First-principles data

| compound | space group | case | functional | remark | result |
|---|---|---|---|---|---|
| NiPt | P4/mmm | on the lattice of NiFe | PET-OMat-S (machine-learned potential) | - | isotropic shear modulus μ (Hill approximation) 167.2 GPa; Hill Young's modulus EH 452.3 GPa; second-order elastic constant C11 947.6 GPa; second-order elastic constant C12 299.4 GPa; second-order elastic constant C13 407.2 GPa; second-order elastic constant C33 579.0 GPa |
| La4CdOS6 | P63mc | - | r²SCAN | - | isotropic shear modulus μ (Hill approximation) 31.36 GPa; Hill Young's modulus EH 82.38 GPa; second-order elastic constant C11 116.4 GPa; second-order elastic constant C12 56.75 GPa; second-order elastic constant C13 45.91 GPa |
| In₃GaNAs₃ | Pmm2 | - | PBEsol | - | isotropic shear modulus μ (Hill approximation) 30.57 GPa; Hill Young's modulus EH 80.24 GPa; Poisson's ratio (Hill) 0.312; empirical Vickers hardness estimate 4.616 GPa; polycrystalline longitudinal elastic wave velocity vl 4.374 km s⁻¹; shear sound speed (polycrystalline) 2.285 km s⁻¹ |
| BaReO₃ | P6₃mc | - | MACE-MPA-0 (machine-learned potential) | doubtful: it relaxed to a cell whose proportions differ from the given one's by over 8% | isotropic shear modulus μ (Hill approximation) 17.36 GPa; Hill Young's modulus EH 47.45 GPa; second-order elastic constant C11 104.9 GPa; second-order elastic constant C12 47.24 GPa; second-order elastic constant C13 15.48 GPa; second-order elastic constant C33 170.0 GPa |